| crystal | space group | system | method | migration barrier (in all three dimensions) [eV] |
|---|---|---|---|---|
| CdTe | F-43m | Na migration by the interstitial mechanism, zinc-blende, charge +1 | DFT (r2SCAN) | 0.59 |